DFT results

* rhombohedral Ca3SiO5 [R3m]: DD-r²SCANH DD-r2SCANH minimum direct gap minus fundamental gap 0.00 eV
* Sr3As2O6 [R-3m], (10-11) surface: r²SCAN ionization energy 5.39 eV
* Sc12Co2RuSnSi2 [Immm]: r²SCAN computed band gap 0.00 eV
* CoNi7 [P21/m]: r²SCAN average volume per atom 10.6 Å3/atom
* Cs4TaAsS3 [P1]: HSE06+D3 computed band gap 2.72 eV
* (110) LuMnVO4 surface [P4_122]: r²SCAN (remark: on (110), next to Mn and O) H2 dissociated-state energy with the fragments next to each other (r2SCAN meta-GGA) 0.12 eV
* Li4Zn2GaNbS8 [P-42m]: r²SCAN incompressibility 40 GPa
* InTaO4 [P4/m]: r²SCAN theoretical density 6.27 g/cm³, decomposition energy (negative if stable) 157 meV per atom, E_coh per atom 6.06 eV atom⁻¹
* HfAs2O5 [Pbcn]: HSE06 computed band gap 4.05 eV
* Ti25Pd27Sn26 [R3]: r²SCAN G-modulus 45 GPa, modulus of elasticity in tension 122 GPa
* In4Hf9N6 [P-3m1]: r²SCAN average volume per atom 15.5 Å3/atom
* (2-1-11) Al(NH3)PO4 surface [P3]: r²SCAN+rVV10 specific surface energy 1.07 J m⁻²
* CaCoB2 [Pnma]: r²SCAN largest local moment 0.93 Bohr magnetons, μ_0M_s 0.25 T, absolute spin polarisation at the Fermi level 95 %, energy gain of the FM state over the most stable alternative spin configuration 13 meV per magnetic atom
* K2AlF5 [Cmcm]: r²SCAN incompressibility 45 GPa
* BeB2O4 [Cc]: HSE06 computed band gap 9.84 eV
* ThOs2P2 [Pnma]: r²SCAN+rVV10 incompressibility 227 GPa